When HfNb3O6 (R-3) is calculated with DFT-r2SCAN, the volume is 14.0 Å³ per atom.